DFT results

AuLiZr₂ (space group P4/mmm, #123) was studied in PET-MAD-S 1.6 (machine-learned potential) (remark: doubtful: it relaxed to a cell whose proportions differ from the given one's by over 8%), where its volume equals 18.9 Å³/atom.